Relaxed structures from a DFT study of an ordered monolayer of the carboxylic acid C19H38O2 (R-COOH → RCOO* + H*, R = octadecyl, H* on a surface anion) on bare β-Ga2O3(010)

They can include metastable forms, forms that only their symmetry keeps from distorting, and reference structures, such as a clean host or a free molecule. Many lattices were held, and may come from another functional. Learned potentials proposed many of the starting structures, and made any amorphous part.

A slab (57 C, 24 Ga, 114 H and 42 O atoms), relaxed in rev-vdW-DF2 with the first 20 atoms held:
237
Lattice="2.8843 11.8541 0 -5.7975 0 0 0 0 54" pbc="T T F"
O -4.342 0.069 1.014
O -4.298 3.641 1.036
O -1.664 3.983 1
O -1.263 7.878 1.001
O 1.372 8.219 1.036
O 1.416 11.791 1.014
Ga -4.383 1.8 1.404
Ga -0.049 4.481 1.366
Ga -2.877 7.38 1.366
Ga 1.456 10.06 1.404
Ga -1.458 0.983 2.488
Ga -2.792 4.064 2.471
Ga -0.135 7.796 2.471
Ga -1.469 10.877 2.488
O 0.099 5.854 2.574
O -3.025 6.006 2.574
O 0.068 2.008 2.723
O -2.979 2.07 2.684
O 0.053 9.79 2.684
O -2.995 9.852 2.723
O -1.498 0.03 4.148
O -1.623 4.062 4.11
O -1.3 7.799 4.1
O 1.297 7.978 4.14
O -1.438 11.842 4.138
O -4.228 3.879 4.16
Ga 0.005 4.916 4.22
Ga -2.929 6.954 4.196
Ga -4.476 1.91 4.264
Ga 1.532 9.959 4.259
Ga -0.129 7.818 5.646
Ga -1.467 1.024 5.709
O -3.032 2.071 5.715
Ga -2.778 4.04 5.662
O -3.006 5.938 5.717
O 0.1 9.801 5.698
Ga -1.474 10.813 5.675
O 0.126 1.951 5.79
O 0.032 5.909 5.761
O -3.07 9.907 5.767
O -1.407 7.876 7.157
O 1.294 7.987 7.211
O -1.474 0.012 7.298
Ga -4.43 1.903 7.299
O -4.288 3.881 7.299
O -1.605 4.065 7.251
Ga -2.975 6.936 7.277
Ga 1.516 9.932 7.314
O -1.412 11.824 7.255
Ga -0.012 4.984 7.397
O -3.047 2.078 8.649
Ga -2.839 4.008 8.717
Ga -0.29 7.828 8.682
O 0.153 9.699 8.716
Ga -1.588 1.035 8.832
O -3.114 5.932 8.847
O -2.977 10.015 8.835
Ga -1.307 10.802 8.778
O 0.083 1.823 8.867
O 0.164 6.045 8.897
H -4.133 6.003 9.078
H -2.877 9.227 9.44
H 0.326 2.398 9.626
O -1.598 8.139 10.082
O -1.689 3.798 10.37
O -1.072 11.56 10.517
O -1.74 0.189 10.55
O -3.887 3.852 10.613
C -2.73 3.724 11.135
C 0.06 11.657 11.113
C -1.68 7.715 11.342
H -0.35 6.055 11.377
H 0.448 7.6 11.627
C -0.455 7.023 11.907
O -2.707 7.91 12
H -1.005 1.977 12.413
H 1.719 9.859 12.466
C -2.553 3.482 12.604
C 0.103 11.306 12.576
H -0.398 3.605 12.706
H -0.724 10.601 12.767
H -3.387 2.839 12.939
H 2.24 11.493 12.885
C -1.196 2.899 12.994
H -3.036 0.379 13.131
H -2.713 4.456 13.106
C 1.445 10.748 13.062
C -0.503 6.831 13.421
H 0.947 5.233 13.464
H -1.38 6.214 13.69
H 1.641 6.838 13.695
H -0.672 7.811 13.908
C 0.778 6.204 13.97
H -5.304 1.164 14.337
C -1.129 2.592 14.488
H -2.804 8.937 14.488
C 1.386 10.378 14.546
H 0.586 9.627 14.705
H -1.923 1.864 14.752
H -4.796 2.811 14.754
C 0.222 2.049 14.946
H -2.29 10.575 14.924
H -1.362 3.509 15.062
C -3.091 9.824 15.083
H 1.09 11.267 15.139
H -3.457 4.523 15.493
C 0.75 5.99 15.484
H -0.074 5.297 15.75
H -2.92 6.175 15.82
C -3.728 5.449 16.036
H 0.512 6.948 15.986
H -3.887 0.301 16.315
C 0.238 1.673 16.426
H -0.53 0.898 16.617
H -1.523 8.037 16.552
C -3.149 9.463 16.569
H -3.44 1.961 16.743
H 1.857 8.705 16.732
C -4.203 1.177 16.918
H -1.028 9.689 16.942
H -0.065 2.554 17.026
C -1.823 8.938 17.121
H 2.339 10.354 17.152
H -2.105 3.753 17.49
C -3.756 5.15 17.535
H -4.544 4.4 17.747
H -1.637 5.412 17.884
C -2.415 4.646 18.069
H -4.049 6.064 18.088
H 0.364 11.296 18.309
C -4.206 0.796 18.397
H -4.965 0.009 18.573
H -0.222 7.204 18.6
C -1.873 8.602 18.613
H -2.091 1.106 18.734
H -2.655 7.838 18.792
C -2.849 0.316 18.906
H -4.531 1.67 18.996
H 0.244 8.865 18.986
C -0.538 8.101 19.168
H -2.19 9.5 19.18
H -0.75 2.939 19.488
C -2.436 4.293 19.556
H -3.2 3.511 19.738
H -0.323 4.603 19.911
C -1.083 3.814 20.081
H -2.761 5.177 20.138
H 1.714 10.45 20.315
C 0.021 11.796 20.386
H 1.09 6.389 20.628
H -0.735 11.005 20.559
H -0.752 0.263 20.736
C -0.579 7.764 20.659
H -1.352 6.991 20.841
C 1.377 11.325 20.907
H -3.198 0.816 20.979
H 1.535 8.053 21.026
C 0.764 7.277 21.205
H -0.902 8.657 21.229
H -5.197 2.103 21.485
C -1.099 3.439 21.563
H -1.852 2.644 21.733
H -4.787 3.769 21.915
C 0.26 2.972 22.083
H -1.438 4.311 22.157
H -2.748 9.611 22.335
C 1.356 10.956 22.389
H -3.383 5.563 22.645
H 0.601 10.164 22.561
C 0.735 6.925 22.693
H -2.331 11.281 22.742
H -0.03 6.143 22.871
C -3.087 10.49 22.918
H -2.948 7.229 23.048
H 1.017 11.832 22.977
C -3.712 6.446 23.227
H 0.406 7.81 23.272
H -3.835 1.272 23.482
C 0.249 2.59 23.563
H -0.494 1.785 23.73
H -3.442 2.942 23.911
C -4.184 2.137 24.081
H -0.101 3.455 24.161
H -1.418 8.787 24.368
C -3.11 10.133 24.404
H 1.933 9.342 24.582
H -2.041 4.74 24.666
C -3.733 6.089 24.714
H -0.999 10.462 24.752
H -4.49 5.3 24.892
C -1.755 9.674 24.94
H 2.346 11.014 24.983
H -1.62 6.41 25.069
C -2.378 5.621 25.247
H -4.069 6.97 25.296
H -2.481 0.43 25.484
C -4.186 1.756 25.561
H -4.925 0.948 25.733
H -2.075 2.108 25.865
C -2.816 1.31 26.069
H -4.536 2.62 26.16
H -0.1 7.973 26.417
C -1.779 9.337 26.431
H -2.54 8.555 26.618
H -0.718 3.904 26.71
C -2.399 5.266 26.734
H 0.336 9.649 26.771
H -3.157 4.478 26.911
C -0.428 8.873 26.973
H -2.112 10.227 26.999
H -0.284 5.577 27.081
C -1.048 4.799 27.275
H -2.738 6.147 27.314
H 1.782 11.47 27.466
C -2.784 0.964 27.558
H -3.524 0.168 27.77
H -0.661 1.297 27.771
C -1.401 0.517 28.033
H -3.108 1.845 28.146
H 1.243 7.188 28.479
C -0.449 8.561 28.47
H -1.212 7.785 28.668
H 0.591 3.056 28.767
C -1.069 4.471 28.769
H 1.68 8.873 28.84
H -1.846 3.708 28.961
C 0.908 8.101 28.999
H -0.782 9.461 29.023
H 1.068 4.73 29.135
C 0.279 3.975 29.291
H -1.38 5.37 29.334
C -1.333 0.228 29.531
H 0.835 11.294 29.817
H 2.557 11.747 29.834
H -1.576 1.128 30.12
H 0.874 7.877 30.077
H 0.242 3.747 30.368

A slab (57 C, 24 Ga, 114 H and 42 O atoms), relaxed in rev-vdW-DF2 with the first 20 atoms held:
237
Lattice="2.8843 11.8541 0 -5.7975 0 0 0 0 54" pbc="T T F"
O -4.342 0.069 1.014
O -4.298 3.641 1.036
O -1.664 3.983 1
O -1.263 7.878 1.001
O 1.372 8.219 1.036
O 1.416 11.791 1.014
Ga -4.383 1.8 1.404
Ga -0.049 4.481 1.366
Ga -2.877 7.38 1.366
Ga 1.456 10.06 1.404
Ga -1.458 0.983 2.488
Ga -2.792 4.064 2.471
Ga -0.135 7.796 2.471
Ga -1.469 10.877 2.488
O 0.099 5.854 2.574
O -3.025 6.006 2.574
O 0.068 2.008 2.723
O -2.979 2.07 2.684
O 0.053 9.79 2.684
O -2.995 9.852 2.723
O -1.496 0.018 4.133
O -4.224 3.89 4.147
O -1.631 4.068 4.113
O -1.302 7.793 4.116
O 1.296 7.973 4.146
O -1.435 11.84 4.141
Ga 0 4.913 4.212
Ga -2.933 6.946 4.211
Ga -4.464 1.913 4.259
Ga 1.539 9.946 4.257
Ga -1.464 1.052 5.662
O -3.034 2.074 5.707
Ga -2.795 4.048 5.666
O 0.062 5.913 5.745
Ga -0.144 7.812 5.672
O 0.094 9.784 5.694
Ga -1.471 10.825 5.688
O 0.125 1.975 5.757
O -2.968 5.956 5.757
O -3.063 9.897 5.773
O -1.533 0.027 7.228
O -1.542 4.03 7.22
O 1.336 7.983 7.248
Ga -4.471 1.92 7.305
O -4.23 3.885 7.255
Ga -2.924 6.931 7.346
O -1.334 7.825 7.275
Ga 1.481 9.958 7.281
O -1.453 11.838 7.265
Ga 0.041 4.974 7.36
O 0.09 9.768 8.63
Ga -1.622 1.048 8.749
O -3.093 2.133 8.717
Ga -2.699 3.993 8.701
Ga -0.068 7.825 8.742
O 0.031 1.813 8.78
O -3.031 10.009 8.829
Ga -1.374 10.809 8.795
O -3.123 5.853 8.885
O 0.178 5.969 8.893
H -4.176 5.91 9.079
H 0.193 2.519 9.53
H -3.336 9.437 9.582
O -1.845 3.94 10.446
O 1.459 8.182 10.382
O -1.922 0.292 10.49
O -1.262 11.685 10.506
O 0.382 3.53 10.563
O -0.741 8.134 10.656
C -0.671 4.082 10.977
C -3.071 0.256 11.056
C 0.442 8.337 11.13
H -1.072 5.887 12.014
C -0.627 4.903 12.25
H 1.375 5.74 12.29
H -3.749 1.706 12.396
C -3.181 0.756 12.472
H -3.275 9.737 12.488
C 0.587 8.762 12.569
H -1.291 1.789 12.664
H -4.511 4.047 12.735
H 0.01 9.697 12.697
H -3.2 8.009 12.801
C 0.768 5.014 12.864
H -3.834 0.064 13.034
H -1.209 0.067 13.017
H -1.331 4.42 12.956
C 2.028 8.922 13.05
C -1.834 0.966 13.163
H 0.048 8.017 13.182
C 0.762 5.367 14.351
H -3.037 6.202 14.47
H 0.257 6.338 14.529
C 2.096 9.189 14.555
H -1.74 10.117 14.637
C -1.961 1.246 14.66
H -3.115 4.45 14.673
H -2.561 2.161 14.833
H -1.724 8.356 14.798
H 1.552 10.123 14.799
H -0.075 2.281 14.943
H 0.155 4.616 14.897
C -3.628 5.395 14.945
H 0.037 0.519 15.029
H -2.522 0.42 15.141
H 1.555 8.382 15.088
C -2.277 9.267 15.104
C -0.592 1.381 15.331
C -3.591 5.545 16.465
H -1.665 4.586 16.635
C -2.223 9.39 16.627
H -1.585 6.35 16.665
H -4.081 6.492 16.766
H -0.255 8.51 16.782
H -0.25 10.277 16.842
C -0.644 1.429 16.858
H -4.197 4.737 16.92
H -2.75 10.309 16.949
C -2.173 5.487 17.034
H -4.427 0.678 17.058
H -2.789 8.548 17.071
H -1.177 0.53 17.228
H -1.247 2.296 17.193
H -4.552 2.433 17.22
C -0.802 9.382 17.194
C -5.052 1.483 17.495
H -0.202 4.461 18.629
C -2.126 5.44 18.561
C -0.76 9.313 18.72
H -0.118 6.214 18.84
H 1.207 8.417 18.791
H -2.728 4.579 18.912
C -5.062 1.323 19.015
H -2.618 6.34 18.981
H 1.211 10.167 19.035
H -3.045 0.552 19.098
C -0.708 5.318 19.118
H -1.327 8.421 19.052
H -1.291 10.184 19.151
H -5.578 0.376 19.273
C 0.657 9.241 19.29
H -3.162 2.282 19.439
H 0.132 2.13 19.477
C -3.66 1.309 19.625
H -4.533 4.142 20.645
C -0.664 5.12 20.633
H -3.132 8.13 20.819
C 0.692 9.016 20.801
H -1.258 4.222 20.897
H 1.34 5.879 20.965
H 0.135 8.088 21.039
H -1.632 0.214 21.14
C -3.646 1.003 21.122
H -1.167 5.97 21.135
C 0.753 4.964 21.185
H -3.145 9.859 21.185
H -4.155 0.034 21.298
H 0.145 9.833 21.312
C 2.106 8.912 21.371
H -1.736 1.923 21.577
C -2.238 0.943 21.714
H -4.246 1.76 21.666
H -3.065 3.717 22.673
C 0.794 4.678 22.686
H 0.211 3.76 22.898
H -1.681 7.713 22.861
C -3.662 8.587 22.864
H -3.009 5.443 23.044
H 1.592 7.638 23.04
C -2.215 0.563 23.194
C -3.586 4.516 23.235
H 0.277 5.493 23.232
H 2.678 11.611 23.185
H -1.709 9.428 23.285
H 0.16 11.441 23.326
C -2.249 8.471 23.436
H 1.574 9.362 23.423
H -0.297 1.456 23.66
C -0.805 0.477 23.777
H -2.812 1.293 23.774
H -1.604 3.236 24.711
C -3.547 4.19 24.727
H -4.124 3.262 24.914
H -0.24 7.231 24.916
C -2.225 8.1 24.919
H -1.557 4.957 25.102
H -2.762 7.143 25.064
C -0.779 0.067 25.249
H -1.684 11.111 25.233
C -2.13 4.026 25.28
H -4.072 4.987 25.292
H -0.277 8.942 25.359
H 1.596 10.943 25.365
C -0.814 7.981 25.497
H -2.795 8.854 25.496
H -4.657 0.953 25.72
H -1.376 0.787 25.843
C -2.282 11.828 25.83
H -0.156 2.729 26.764
C -2.099 3.685 26.769
H -2.675 2.754 26.943
H 1.197 6.748 26.982
C -0.797 7.596 26.976
H -1.325 6.631 27.108
H -0.109 4.449 27.161
C -0.687 3.518 27.331
H -2.629 4.475 27.337
H -0.246 10.613 27.307
C -2.261 11.41 27.3
H 1.137 8.455 27.434
H -2.761 10.426 27.407
C 0.61 7.488 27.563
H -1.38 8.338 27.554
H -3.236 0.458 27.777
H 0.042 0.266 27.891
C -0.855 11.33 27.893
H -4.501 2.212 28.833
C -0.663 3.172 28.82
H -1.242 2.243 28.984
C 0.626 7.096 29.042
H -3.161 6.243 29.069
H 0.102 6.131 29.166
H -4.463 3.935 29.261
C -5.045 3.005 29.372
H -1.195 3.96 29.386
H 1.216 10.179 29.393
C -0.836 10.925 29.367
H -3.226 7.957 29.532
H -1.319 9.936 29.477
C -3.758 6.994 29.614
H 0.042 7.835 29.621
H -1.83 0.018 29.905
H -1.458 11.632 29.946
C 0.575 10.88 29.953
H -5.052 2.74 30.441
H -3.768 6.707 30.677
H 0.57 10.561 31.007

A slab (57 C, 24 Ga, 114 H and 42 O atoms), relaxed in rev-vdW-DF2 with the first 20 atoms held:
237
Lattice="2.8843 11.8541 0 -5.7975 0 0 0 0 54" pbc="T T F"
O -4.342 0.069 1.014
O -4.298 3.641 1.036
O -1.664 3.983 1
O -1.263 7.878 1.001
O 1.372 8.219 1.036
O 1.416 11.791 1.014
Ga -4.383 1.8 1.404
Ga -0.049 4.481 1.366
Ga -2.877 7.38 1.366
Ga 1.456 10.06 1.404
Ga -1.458 0.983 2.488
Ga -2.792 4.064 2.471
Ga -0.135 7.796 2.471
Ga -1.469 10.877 2.488
O 0.099 5.854 2.574
O -3.025 6.006 2.574
O 0.068 2.008 2.723
O -2.979 2.07 2.684
O 0.053 9.79 2.684
O -2.995 9.852 2.723
O -1.494 0.031 4.141
O -1.622 4.061 4.102
O -1.304 7.793 4.106
O 1.294 7.969 4.148
O -1.439 11.838 4.139
O -4.221 3.89 4.162
Ga 0.005 4.917 4.218
Ga -2.933 6.943 4.211
Ga -4.472 1.911 4.263
Ga 1.537 9.954 4.252
Ga -1.473 1.062 5.679
O -3.059 2.069 5.71
Ga -2.768 4.042 5.661
Ga -0.141 7.811 5.661
O 0.117 9.798 5.685
Ga -1.466 10.807 5.675
O 0.123 1.976 5.774
O 0.036 5.902 5.762
O -2.973 5.951 5.759
O -3.059 9.887 5.759
O -1.507 0.026 7.241
O -1.593 3.926 7.205
O -1.32 7.96 7.214
Ga -4.468 1.899 7.308
Ga -2.868 6.976 7.318
O 1.358 7.965 7.252
Ga 1.496 9.956 7.267
O -1.474 11.815 7.256
O -4.289 3.897 7.353
Ga -0.046 4.948 7.381
O -3.11 2.064 8.688
Ga -2.842 3.98 8.715
Ga -0.007 7.836 8.719
O 0.144 9.781 8.653
Ga -1.642 1.015 8.782
O -3.019 9.974 8.829
Ga -1.361 10.764 8.764
O 0.041 1.768 8.86
O -2.701 5.92 8.853
O -0.144 5.985 8.869
H -1.669 5.984 9.051
H 0.063 2.509 9.511
H -3.31 9.404 9.582
O -1.304 3.69 10.199
O 1.355 8.022 10.402
O -1.889 0.256 10.546
O -1.22 11.586 10.494
O -0.851 8.057 10.631
O -3.415 4.009 10.749
C -3.015 0.007 11.101
C -2.196 3.855 11.104
C 0.323 8.034 11.153
H 0.229 4.585 12.427
H 0.066 2.838 12.475
C -3.087 0.044 12.606
C -1.827 3.892 12.563
H -3.454 6.937 12.697
C 0.453 7.974 12.656
H -3.604 0.99 12.867
C -0.343 3.771 12.906
H -3.304 8.679 12.861
H 1.708 10.936 12.905
H -0.891 11.094 12.92
H -2.242 4.836 12.962
H -0.179 7.13 12.99
H -1.128 0.833 13.09
H -2.404 3.094 13.064
H -0.031 8.875 13.078
C 1.879 7.817 13.178
C 1.145 11.795 13.315
C -0.157 3.776 14.426
H -4.07 2.721 14.454
H -3.911 4.481 14.525
C -3.889 7.673 14.701
H -0.582 4.712 14.843
H -1.969 6.681 14.801
C 0.986 11.628 14.825
H -0.762 2.958 14.865
C -4.512 3.633 14.903
H 1.308 6.789 14.996
H -1.885 8.433 15.012
H 0.384 10.721 15.034
H -2.865 10.723 15.076
H -2.48 0.621 15.24
H 1.405 8.543 15.168
C -2.482 7.538 15.28
H 0.013 0.608 15.401
C 2.327 11.523 15.549
H -2.478 2.519 16.408
C -4.38 3.547 16.424
H -2.343 4.269 16.598
H -4.983 2.694 16.792
C -2.468 7.35 16.798
C -2.939 3.391 16.912
H 0.969 4.451 16.885
H -0.536 6.378 16.874
C 2.202 11.234 17.044
H -3.061 6.452 17.06
H -0.473 8.123 17.145
H 1.659 10.278 17.188
H -1.602 10.417 17.221
H -2.984 8.202 17.281
C -1.062 7.213 17.381
H -1.309 0.157 17.525
H -4.602 0.279 17.631
C -2.239 11.16 17.742
H -0.902 2.21 18.356
C -2.822 3.203 18.424
H -3.414 2.316 18.724
H -0.798 3.944 18.67
C -1.384 3.036 18.915
H -3.291 4.064 18.942
H 0.892 6.014 18.924
C -1.047 6.973 18.89
H -1.637 6.065 19.12
C -2.319 10.796 19.224
H 0.941 7.747 19.265
H -2.828 9.817 19.335
H -0.301 10.026 19.324
H -1.567 7.806 19.402
C 0.361 6.823 19.465
H -2.958 11.528 19.756
H -0.449 11.72 19.802
C -0.944 10.731 19.888
H -5.143 1.79 20.324
C -1.284 2.749 20.413
H -1.861 1.831 20.645
H 0.723 3.509 20.723
C 0.151 2.58 20.915
H -1.778 3.564 20.979
H -3.47 5.576 20.961
C 0.381 6.523 20.963
H -0.201 5.6 21.158
H -3.432 7.297 21.361
H -1.48 9.324 21.443
H 1.039 9.54 21.386
C -0.981 10.31 21.357
C -4.006 6.363 21.53
H -0.145 7.329 21.51
H -1.611 11.017 21.932
H 0.904 11.221 21.911
C 0.411 10.23 21.984
H -3.611 1.301 22.308
C 0.232 2.226 22.399
H -0.331 1.288 22.58
H -3.576 3.006 22.765
C -4.136 2.062 22.917
H -0.287 3.005 22.993
H -2.029 5.076 22.992
C -3.982 6.012 23.016
H -4.556 5.079 23.181
H -2.002 6.787 23.433
H -3.371 8.994 23.418
C 0.408 9.773 23.442
H -0.091 8.786 23.516
C -2.57 5.846 23.579
H 1.283 6.795 23.589
C 1.813 9.678 24.038
H -0.207 10.466 24.048
H 2.308 10.668 23.971
H -2.107 0.758 24.31
C -4.073 1.663 24.391
H -4.629 0.715 24.535
H -2.098 2.453 24.804
C -2.65 1.501 24.926
H -4.61 2.418 25
H -0.588 4.534 25.029
C -2.547 5.46 25.057
H -3.113 4.518 25.198
H -1.946 8.42 25.45
H -0.572 6.24 25.491
C 1.832 9.202 25.49
C -1.136 5.294 25.622
H -3.089 6.225 25.646
H 1.335 8.214 25.56
H -2.06 10.095 25.996
C -2.555 9.105 26.071
H 1.223 9.887 26.111
H -0.633 0.186 26.333
C -2.608 1.071 26.393
H -3.154 0.113 26.509
H -0.647 1.875 26.844
C -1.192 0.917 26.949
H -3.165 1.808 27.006
H 0.837 3.962 27.079
C -1.119 4.892 27.097
H -1.684 3.948 27.225
H 0.855 5.668 27.536
H -0.503 7.863 27.519
C -2.526 8.639 27.526
H -3.009 7.645 27.604
C 0.288 4.724 27.668
H -1.666 5.65 27.689
H -0.625 9.557 28.002
C -1.117 8.569 28.113
H -3.146 9.32 28.14
C -1.159 0.473 28.413
H -2.075 11.449 28.367
H 1.184 11.367 28.512
H -4.992 1.284 28.913
C -5.536 0.326 28.958
H -1.723 1.201 29.027
H -3.526 3.379 29.14
C 0.304 4.327 29.145
H -0.267 3.389 29.275
H -3.503 5.09 29.615
H 0.96 7.397 29.586
C -1.086 8.159 29.585
C -4.079 4.153 29.699
H -0.234 5.092 29.734
H -1.575 7.173 29.698
H -2.649 11.842 30.007
H 0.817 9.091 30.101
C 0.332 8.102 30.155
H -1.697 8.869 30.172
H -4.089 3.859 30.759
H 0.337 7.783 31.209

A slab (38 C, 24 Ga, 76 H and 40 O atoms), relaxed in rev-vdW-DF2 with the first 20 atoms held:
178
Lattice="2.8843 11.8541 0 -5.7975 0 0 0 0 54" pbc="T T F"
O -4.342 0.069 1.014
O -4.298 3.641 1.036
O -1.664 3.983 1
O -1.263 7.878 1
O 1.372 8.219 1.036
O 1.416 11.791 1.014
Ga -4.383 1.8 1.404
Ga -0.049 4.481 1.366
Ga -2.877 7.38 1.366
Ga 1.456 10.06 1.404
Ga -1.458 0.983 2.488
Ga -2.792 4.064 2.471
Ga -0.135 7.796 2.471
Ga -1.469 10.877 2.488
O 0.099 5.854 2.574
O -3.025 6.006 2.574
O 0.068 2.008 2.723
O -2.979 2.07 2.684
O 0.053 9.79 2.684
O -2.995 9.852 2.723
O -1.632 4.063 4.121
O -1.316 7.796 4.073
O 1.297 7.976 4.116
O -1.432 11.845 4.141
O -1.494 0.042 4.154
O -4.231 3.874 4.171
Ga 0.001 4.908 4.221
Ga -2.937 6.942 4.197
Ga -4.478 1.905 4.275
Ga 1.543 9.974 4.27
Ga -0.12 7.829 5.566
Ga -1.463 1.015 5.729
O -3.027 2.072 5.735
Ga -2.789 4.041 5.677
O -3.009 5.942 5.729
O 0.115 9.797 5.693
Ga -1.449 10.819 5.687
O 0.134 1.943 5.815
O 0.033 5.91 5.758
O -3.05 9.912 5.754
O -1.381 7.866 7.095
O 1.316 7.98 7.13
O -1.482 0.005 7.322
Ga -4.42 1.87 7.327
O -4.285 3.903 7.319
O -1.623 4.117 7.284
Ga -2.941 6.95 7.287
O -1.397 11.787 7.295
Ga -0.01 4.987 7.402
Ga 1.636 9.939 7.386
Ga -0.104 7.818 8.454
O -3.029 2.105 8.643
Ga -2.859 4.032 8.742
Ga -1.585 1.05 8.847
O 0.09 9.604 8.82
O -2.993 9.723 8.824
Ga -1.472 10.635 8.767
O 0.069 1.886 8.853
O -3.098 5.99 8.894
O 0.113 6.081 8.932
H -4.091 6.056 9.147
H 0.388 2.389 9.637
O -0.953 11.561 10.401
O -1.612 0.057 10.482
O -1.851 3.763 10.471
O -4.059 3.778 10.57
C 0.213 11.299 10.873
C -2.938 3.553 11.136
H 2.122 9.378 11.065
H -0.386 9.478 11.726
C 0.363 10.259 11.945
H -0.996 1.99 12.045
C 1.767 9.667 12.071
H -2.204 7.537 12.263
H 2.466 10.444 12.429
H -3.581 2.123 12.532
C -2.859 2.962 12.521
H 1.119 7.674 12.623
C -1.458 2.487 12.914
H 0.033 10.717 12.898
C 1.786 8.467 13.016
H -0.814 3.355 13.137
H -3.262 3.701 13.239
C -2.613 7.889 13.232
H -5.466 0.521 13.397
H -0.759 5.791 13.593
H -1.938 8.694 13.583
H -2.17 0.681 13.859
H -3.253 5.93 13.89
H 1.364 8.759 13.999
C -1.463 1.503 14.083
C -2.593 6.746 14.245
C -0.079 0.91 14.351
C -1.196 6.195 14.528
H -5.186 1.713 14.673
H -1.181 10.702 14.687
H -0.532 7.026 14.839
H -1.85 1.986 15.001
H 0.663 4.17 15.001
H 2.126 10.834 15.057
H -3.04 7.101 15.196
H -1.844 4.279 15.307
C 2.805 11.644 15.39
C -1.186 5.116 15.611
C -1.6 11.067 15.645
C 0.21 4.579 15.927
H -3.807 0.022 15.983
H 0.269 9.034 15.971
H 0.864 5.417 16.237
H -0.502 0.166 16.343
H -2.23 9.105 16.311
H -3.725 2.583 16.38
H -1.635 5.527 16.537
H -0.439 2.665 16.707
C -1.577 9.928 16.662
C -0.171 9.388 16.925
C 0.219 3.501 17.011
C -4.182 2.96 17.317
H 1.73 7.373 17.287
H 0.481 10.215 17.268
H -0.772 7.421 17.598
H -2.019 10.278 17.617
H -2.32 0.942 17.708
H -3.53 3.79 17.655
H -0.228 3.91 17.939
C -0.134 8.255 17.948
H -4.827 1.018 18.024
C 1.275 7.734 18.231
C -4.173 1.846 18.362
H -2.623 5.72 18.643
H 1.915 8.571 18.572
C -2.775 1.301 18.653
H 0.669 5.776 18.925
H -0.589 8.605 18.896
H -2.124 2.125 19.006
H 1.975 11.119 19.028
H -4.625 2.219 19.302
C 1.305 6.614 19.27
H -0.529 11.198 19.326
C -3.088 6.093 19.577
C -2.764 0.169 19.679
H -2.449 6.932 19.915
H -1.2 4.095 20.013
C 1.518 11.48 19.972
H 0.84 6.977 20.208
H -0.716 0.452 20.323
H -3.716 4.148 20.283
H -2.424 9.422 20.361
H -3.222 0.527 20.622
C -3.076 4.983 20.627
H 0.878 9.527 20.65
C -1.679 4.451 20.947
C 1.527 10.352 21.002
H -1.043 5.278 21.316
C -2.873 9.808 21.298
H 0.209 2.459 21.382
H -2.314 2.487 21.591
H -3.546 5.357 21.559
H -2.217 10.637 21.626
H -0.988 7.778 21.719
H 1.068 10.713 21.943
C -1.688 3.317 21.972
H -3.515 7.877 22.029
C -0.296 2.785 22.313
C -2.858 8.704 22.356
C -1.454 8.17 22.639
H -4.201 0.747 22.721
H 0.324 3.607 22.72
H -0.938 0.805 22.892
H -2.183 3.667 22.899
H -0.797 8.967 23.026
C -0.316 1.621 23.305
H -3.303 9.094 23.291
H -1.468 7.354 23.38
C -4.719 1.089 23.633
H -4.091 1.872 24.091
H -0.819 1.945 24.235
H -4.76 0.239 24.333
